- Rh in Fm-3m, Nb on Rh's site at the 1/2⟨110⟩ edge dislocation, Burgers vector 1/2⟨110⟩, line along ⟨112⟩, glide plane (111), one defect per 9.3 Å of line: DFT-PBEsol (remark: the same calculation in r2SCAN missed its lab check in other metals) binding energy to the dislocation (positive if they attract) 0.47 eV
- the gas-phase reaction cyclo[CH2CH2CH2CH2CH2] → cyclo[CH2CH2CH2CHCH] + H2: rev-vdW-DF2//PBE0-D3(BJ) (remark: not checked against measurements) reaction enthalpy at 298 K 101.0 kJ/mol
- Ni/Si-terminated NiSi(010) surface with an adsorbed CH3C layer (lattice constants b < a < c), in-plane cell area 1.16 nm²: r²SCAN+rVV10//rev-vdW-DF2 (remark: not checked against measurements) mean formation energy per adsorbate (0.9 per nm², against CH4(g) and H2(g)) 1.53 eV, mean formation energy per adsorbate (1.7 per nm², against CH4(g) and H2(g)) 1.53 eV, mean formation energy per adsorbate (3.5 per nm², against CH4(g) and H2(g)) 1.62 eV
- BHBr* on Mo(321): rev-vdW-DF2 (remark: some starts fell apart, so it may be short-lived) shortest bond from adsorbate B to surface Mo 2.17 Å, shortest bond from adsorbate H to surface Mo 2.06 Å, shortest bond from adsorbate Br to surface Mo 2.77 Å, B-H bond length within the adsorbate 1.26 Å, B-Br bond length within the adsorbate 2.10 Å
- m-HfO2, Mo_i migration, path: the lowest for long-range travel along one line, charge +2: DFT-PBEsol (remark: not checked against measurements) migration barrier 2.62 eV
- unsupported 8-cation-layer ZrO2 (011) slab cleaved from the monoclinic P21/c phase, surface oxygen replaced by chlorine (2 Cl per O), 1 O exchanged per side per 38 Å²: r²SCAN+rVV10 (remark: not checked against measurements) mean bond length in cation layer 1 (counted from the surface, mean of both faces) 2.183 Å, mean bond length in cation layer 2 (counted from the surface, mean of both faces) 2.135 Å, mean bond length in cation layer 3 (counted from the surface, mean of both faces) 2.141 Å, mean bond length in cation layer 4 (counted from the surface, mean of both faces) 2.141 Å
- amorphous indium gallium zinc oxide with an atomic ratio of In:Ga:Zn = 4:2:3, O atom (bonded to 2 In and 1 Ga; 3.27 Å from the defect) at an O vacancy (charge 0; the missing O was bonded to 2 In and 1 Ga; nearest metals Ga at 1.4 Å, In at 1.8 Å, In at 2.3 Å, Zn at 2.7 Å and Zn at 3.4 Å): DFT-r2SCAN (remark: such values missed their lab check; a learned potential made the glass) quadrupole coupling C_Q of ¹⁷O 5.34 MHz, field-gradient asymmetry η 0.30
- single Cr atom on freestanding pristine monolayer NbS2 in the 1H phase, at the saddle point for penetration through the sheet: rev-vdW-DF2 distance from the sheet's mid-plane 0.00 Å, Bader charge of Cr 0.87 e, shortest Cr-S distance 2.21 Å, shortest Cr-Nb distance 2.58 Å, deformation energy of the sheet 4.00 eV
- ZrH2Cl + Cl channel of gas-phase ZrH2Cl2 dissociation: ωB97M-V//ωB97X-D3(BJ) (remark: not checked against measurements; a structure keeps a stray imaginary mode) bond dissociation energy at 0 K 5.19 eV
- ZrO2:Zn (Pca2₁, 3.12% cation-site substitution, 1.56% of O sites vacant for charge balance), film orientation (001), biaxial strain 0%, alloy model: one Zr31ZnO63 SQS, domain state: single, tensor axes: 1 = long axis, 3 = P direction from the fluorite reference: DFT (LDA) (remark: not checked against measurements) elastic constant C11 375 GPa, elastic constant C22 376 GPa, elastic constant C33 370 GPa, elastic constant C23 130 GPa, elastic constant C13 123 GPa, elastic constant C12 154 GPa
- the reaction Ti(CH3CH(CH2)O)(CH3CH(CH3)O)* → Ti(CH3CH(CH3)O)* + CH3CH(CH2)O* on Si/Ti-terminated C54-TiSi2(131) (axes a < b < c): harmonic transition-state theory on r²SCAN+rVV10//rev-vdW-DF2 (remark: the same calculation in rev-vdW-DF2 missed its lab check on barriers; the barrier may be too low, as DFT didn't follow the whole path) log10 of the forward rate constant in s⁻¹ (200 °C) -5.8, log10 of the forward rate constant in s⁻¹ (300 °C) -2.5, log10 of the forward rate constant in s⁻¹ (400 °C) -0.2, log10 of the backward rate constant in s⁻¹ (300 °C, per site at unit coverages) 5.6
- amorphous SiO2 with 4.1 OH per nm², butylamine adsorbed, 1.45 nm² cell, gas at 10 Pa: transition-state theory on optB88-vdW//r²SCAN+rVV10 (remark: not checked against measurements; one patch of a glass that a learned potential made; the slab has a lower form) log10 of the equilibrium fractional coverage by the intact molecule, ignoring reactions (250 °C) -0.3
- one N atom replacing one O atom in amorphous Ga-Zn oxide (Ga:Zn atomic ratio 5:1), O site originally coordinated by two Ga at 1.84 and 1.86 Å and one Zn at 2.03 Å: HISS (remark: a learned potential made the glass; not checked against measurements, and a related check on crystals missed; one site in one model) reaction energy of filling the O vacancy (negative if favourable) (from ½N2, charge 0 when empty and -1 when filled, Fermi level at the conduction band minimum) -1.30 eV, reaction energy of filling the O vacancy (negative if favourable) (from ½N2, charge +2 when empty and -1 when filled, Fermi level at the conduction band minimum) -3.80 eV
- amorphous Si3N4 with 4.3 NH2 and 4.3 NH per nm², reaction N-H* + Ta(NtBu)(NMe2)3 → N-Ta(NHtBu)(NMe2)3* (Ta(NtBu)(NMe2)3 = (tert-butylimido)tris(dimethylamido)tantalum), 1.16 nm² cell: optB88-vdW//r²SCAN+rVV10 (remark: r2SCAN+rVV10 missed its lab check on barriers; its edge-sharing tetrahedra may be unusually reactive; one patch of a glass that a learned potential made; the slab has a lower form) transition-state energy (relative to the separated reactants) -0.65 eV
- clean Si(111)-2×2 with adatoms, reaction Ga(CH3)3(g) → Ga(CH3)2* + CH3* (dissociative adsorption; Ga(CH3)2 goes to the Si rest atom and CH3 to the Si adatom) at an adatom and the nearest rest atom (bare Si and bare Si), in-plane supercell area of 1.54 nm²: r²SCAN+rVV10 (remark: its k-points omit Γ, so the gap may be too wide) highest occupied level of the slab (before the step, relative to vacuum) -5.13 eV, lowest unoccupied level of the slab (before the step, relative to vacuum) -4.34 eV
- amorphous indium gallium zinc oxide with an atomic ratio of In:Ga:Zn = 2:1:2, O atom (bonded to 1 In and 3 Zn at 1.95 to 2.20 Å), pristine, quenched model 3: HSE06 on r²SCAN geometries (remark: such values missed their lab check; a learned potential made the glass; the sign means little, as η is near 1) quadrupole coupling C_Q of ¹⁷O -1.92 MHz
- reaction of the HF2⁻ anion with Ge(GeH3)2(OH)–SiH3 (model compound for SiGe) that cleaves the Ge–Si linkage in water, plus 3 explicit H2O, etchant conc. 1 M, proceeding associatively on a path other than the lowest found: r²SCAN-D4/SMD//B3LYP-D4 (remark: this method missed its lab check; ωB97M-V's barriers for Ge and SiGe are far above those from measured etch rates) Gibbs energy barrier at 25 °C (largest rise from the reactants or any minimum reached first) 148.5 kJ/mol
- the reaction Mo(NH3)I* → Mo(NH2)I* + H* on Mo/N-terminated β-Mo2N(001): harmonic transition-state theory on r²SCAN+rVV10//rev-vdW-DF2 (remark: the same calculation in rev-vdW-DF2 missed its lab check on barriers; the program warned about an electronic state) log10 of the backward rate constant in s⁻¹ (300 °C, per site at unit coverages) -2.8
- reaction Mo((CH3)3CN)2(N(CH3)2)2* → Mo((CH3)3CN)2(N(CH3)2)* + N(CH3)2* on Si-terminated tetragonal MoSi2(112): rev-vdW-DF2 (remark: this method puts whole depositions too far uphill) reaction energy (each species adsorbed separately) -1.50 eV
- amorphous InGaZnO4, O atom (bonded to 1 Ga and 2 Zn; 3.16 Å from the defect) at interstitial H (charge -1; as H on metal; nearest metals Zn at 1.6 Å, Zn at 1.7 Å, Zn at 3.0 Å, Ga at 3.1 Å and Zn at 3.2 Å): HSE06 on r²SCAN geometries (remark: such values missed their lab check; a learned potential made the glass; usually not the lowest form at this charge) quadrupole coupling C_Q of ¹⁷O 3.89 MHz
- the gas-phase ion-pair formation e⁻ + GeH2F → GeH2⁺ (as loosely held pieces) + F⁻ + e⁻: PBE0-D3(BJ)//ωB97X-D3(BJ) (remark: not checked against measurements) thermochemical threshold energy at 0 K 9.78 eV
- O vacancy near the SiO2/Si(001) interface (model 2), 5.0 Å into the amorphous SiO2 from interface 1, total charge +1, reaction: Si-H-Si → Si-Si + H on a nearby anion: DFT-r2SCAN (remark: one path at one site in one model; the products have a lower arrangement; only H's modes are counted; not checked against measurements) zero-point correction to the forward barrier (with hydrogen) -0.057 eV, zero-point correction to the forward barrier (with deuterium) -0.041 eV, zero-point correction to the reverse barrier (with hydrogen) -0.157 eV, zero-point correction to the reverse barrier (with deuterium) -0.111 eV, zero-point correction to the reaction energy (with hydrogen) 0.099 eV, zero-point correction to the reaction energy (with deuterium) 0.070 eV
- V_O-2H complex in a-InGaZnO with In:Ga:Zn = 1:1:2, Fermi level at the conduction-band minimum, relative to ½O2 and ½H2: DFT-HSE06 (remark: a learned potential made the glass; not checked against measurements) standard deviation over sites of the formation energy (charge +2) 0.22 eV, standard deviation over sites of the formation energy (charge 0) 0.29 eV
- bare (0001) face of ruthenium, trihydrido(trimethylamine)aluminium adsorbed on a full inhibitor layer of aniline (bound by aniline → C6H6N* + ½ H2; 1.9 per nm²), less one molecule per cell,, A = 1.57 nm² per cell: optB88-vdW//r²SCAN+rVV10 (remark: not checked against measurements) molecular adsorption energy (negative if bound) -3.56 eV
- intermetallic Ni5Al3 in Cmmm, orthorhombic, Al antisite on the Ni site, ..2/m site of multiplicity 4, lattice parameters b > a: RPBE + dilute-defect thermodynamics with r²SCAN vibrations (remark: not checked against measurements) log10 of the equilibrium concentration per lattice site at 400 °C (stoichiometric crystal) -9.4, log10 of the equilibrium concentration per lattice site at 400 °C (0.2 at.% excess Al) -8.3, log10 of the equilibrium concentration per lattice site at 400 °C (0.2 at.% excess Ni) -10.5
- polar orthorhombic ZrO2 with Si substituting for 3.12% of the cations, σ = 0, single SQS configuration, Zr31SiO64: DFT-PBEsol (remark: not checked against measurements) lattice constant a 5.267 Å, lattice constant b 5.036 Å, lattice constant c 5.057 Å
- reaction between an adsorbed hydrogen atom and adsorbed Ru(CH3CH(CH2)CH3)Cl3 yielding surface-bound RuCl3 and CH3CH(CH3)CH3 on the aluminum-terminated RuAl(100) surface: harmonic transition-state theory on RPBE//rev-vdW-DF2 (remark: a lower minimum lies just before the saddle) log10 of the forward rate constant in s⁻¹ (200 °C, per site at unit coverages) 9.8, log10 of the forward rate constant in s⁻¹ (300 °C, per site at unit coverages) 10.5, log10 of the forward rate constant in s⁻¹ (400 °C, per site at unit coverages) 10.9
- antipolar orthorhombic (Pbca) Hf0.5Zr0.5O2 with V on 6.25% of the cation sites and N on 3.12% of the anion sites, stress-free, one quasi-random Hf15Zr15V2O62N2 cell: DFT (LDA) (remark: not checked against measurements) energy relative to the polar Pca21 phase -11.0 meV per formula unit
- gas-phase EI fragmentation pathway RuHF2 + e⁻ → RuF2 + H⁺ + 2e⁻: r²SCAN-D4//ωB97X-D3(BJ) (remark: not checked against measurements) thermochemical threshold energy at 0 K 16.08 eV
- gaseous Ga(Me-amd)3, Me-amd: N,N'-dimethylacetamidinato: PBE0-D3(BJ) shortest Ga-N distance (centre to ligand) 2.058 Å, longest Ga-N distance (centre to ligand) 2.061 Å, intrinsic atomic orbital charge on the central Ga 0.94 e, Bader charge on the central Ga 1.86 e
- interstitial F at the metastable form of the coincidence interface of Al-terminated θ-CuAl2(001) with N-terminated WC-type TaN(0001), solute coverage 1 atom per 1.08 nm², 3:15 coincidence cell, 15° rotation, TaN strained 0.1% and -3.7%: RPBE (remark: the same calculation in r2SCAN missed its lab check; an idealized interface, with no sites tried inside the TaN; the clean interface may be only metastable; a lower structure may exist; the fracture surfaces are metastable; a lower, rearranged form on a fracture surface isn't counted; the conductor would break within itself first) Rice-Wang change in the work of separation per solute atom (negative if embrittling) (solute on the TaN fracture surface) -1.72 eV
- peroxide defect formed by hole self-trapping (charge state +2) in amorphous In-Ga-Zn-O (In:Ga:Zn = 1:4:1): DFT-r2SCAN (remark: a learned potential made the glass; not checked against measurements, and a related check on crystals missed) standard deviation over sites at the top of the valence band of the transition level (+2/0) 0.20 eV, standard deviation over sites at the top of the valence band of the transition level above valence band (+2/0) 0.21 eV